DFT results

[r2SCAN] Sc4N3 (space group R-3m): calculated bandgap = 0.0 eV
[r2SCAN+U] MnB2O4 (space group P2_1/c): shear elastic modulus = 102 GPa, E = 257 GPa